First-principles data

With HSE03, we obtain for Ni7Co4Fe (001) (space group No. 2) (12.0-Å-thick slab) a work function of 4.35 eV.
Calculations on LuAlF6 (space group Fm-3m) with PBEsol yield a shear modulus (Hill average) of 44.81 GPa, a Young's modulus (Hill average) of 117.6 GPa, an elastic constant C11 of 267.0 GPa, an elastic constant C12 of 22.60 GPa, an elastic constant C44 of 19.33 GPa and a Poisson's ratio (Hill average) of 0.312.
Calculations on Mo substituting for Hf in dihafnium sulfide (space group No. 194) (1/16 substitution) with PBEsol yield a density of states within about 0.4 eV of the Fermi level of 0.572 states/eV per atom.
Calculations on a neutral Hf-on-Fe antisite in Hf2Mn3Fe (space group R-3m) (24-atom cell) with HSE06 (remark: doubtful: the average over energy may be far from the value at the Fermi level itself, and can even change the other way) yield a density of states within about 0.4 eV of the Fermi level of 0.447 states/eV per atom.
Calculations on a neutral Cr vacancy in CrCu7 (space group Fm-3m) (32-atom cell) with r2SCAN yield a density of states within about 0.4 eV of the Fermi level of 0.344 states/eV per atom, a spin polarisation near the Fermi level of -1.28 %, a net spin moment of the cell of 12.61 μB and a largest spin moment on one atom of 3.588 μB.
With PBEsol, we obtain for CoErSi2 (001) (space group No. 63) (3.9-Å-thick slab) a density of states within about 0.2 eV of the Fermi level of 2.371 states/eV per atom, a spin polarisation near the Fermi level of -64.50 % and a largest spin moment on one atom of 2.467 μB.
Calculations on Ba2CN2Br2 (010) (space group No. 12) (11.5-Å-thick slab) with HSE06 yield a computed smallest direct gap of 4.037 eV.
With rev-vdW-DF2, we obtain for Cd substituting for Al (14-fold site) in Al8Cu4La (space group No. 12) (1/16 substitution) a density of states within about 0.4 eV of the Fermi level of 0.269 states/eV per atom.
With r2SCAN, we obtain for In4Be2SiGeN8 (space group No. 38) a hole mass (harmonic mean over directions) of 0.385 m_e and an energy of mixing from BeIn2SiN4 and BeIn2GeN4 in the I-42m structure of 3.030 meV/atom.
Calculations on a neutral S vacancy (site 1 of 2) in Y4SiSeS2 (space group P2/m) (32-atom cell, from the pure elements) with r²SCAN+SOC (remark: doubtful: it includes the strain energy of another functional's geometry) yield a defect formation energy of 5.00 eV.
Calculations on Zn2Co2Ir2TiHf (space group No. 115) with r²SCAN+rVV10 yield a density of states within about 0.4 eV of the Fermi level of 0.300 states/eV per atom.
With HSE06, we obtain for MoV2Ge6 (001) (space group No. 21) (6.6-Å-thick slab) a density of states within about 0.2 eV of the Fermi level of 0.400 states/eV per atom, a spin polarisation near the Fermi level of -4.54 % and a largest spin moment on one atom of 2.036 μB.
With PBEsol, we obtain for Se substituting for As in a sheet of AsP3 (1/12 substitution) a substitution energy of 0.82 eV.
With HSE06, we obtain for a (010)-oriented slab of YBa2S3 (around 13 Å in thickness, indices relative to the ordered structure's axes, outermost S exchanged for Se) a work function of 2.57 eV.
Calculations on Al3Pt2La2Mg (space group No. 8) with r2SCAN yield a density of states within about 0.2 eV of the Fermi level of 0.697 states/eV per atom.
With HSE06, we obtain for SnAlZn2Ba (100) (space group No. 107) (11.5-Å-thick slab) a work function of 3.51 eV.
With r2SCAN, we obtain for BiScO3 (100) (space group No. 62) (5.8-Å-thick slab) a computed smallest direct gap of 3.116 eV.
With PBEsol, we obtain for a neutral missing Sr atom (site 2 of 2) in AlAuSr2 (space group No. 160) (52-site supercell) a density of states within about 0.4 eV of the Fermi level of 0.822 states/eV per atom.
Calculations on 2H-tantalum(IV) selenide with rVV10+SOC yield a density of states within about 0.4 eV of the Fermi level of 0.655 states/eV per atom.
With HSE12s, we obtain for NiFe2Mn (11-20) (space group No. 156) (4.9-Å-thick slab) a net moment of 3.00 μB/atom.
With r2SCAN, we obtain for the (110) surface of NaSrAs (space group F-43m) (12.6 Å film) a surface energy of 0.59 J/m2.
With PBEsol, we obtain for Ba2Bi2S5 (space group C2/m) a shear modulus (Hill average) of 19.23 GPa, a Young's modulus (Hill average) of 51.36 GPa, a Poisson's ratio (Hill average) of 0.336, a longitudinal speed of sound in a polycrystal of 3.807 km/s and a transverse speed of sound in a polycrystal of 1.894 km/s.
Calculations on barium silicide (001) (space group No. 212) (11.7-Å-thick slab) with LDA (remark: doubtful: it includes the strain energy of another functional's geometry) yield a surface energy of 0.90 J/m2.
Calculations on a neutral missing Ni atom (site 1 of 3) in Ni2RhTa (space group No. 38) (32-site supercell) with AM05 yield a density of states within about 0.4 eV of the Fermi level of 0.513 states/eV per atom.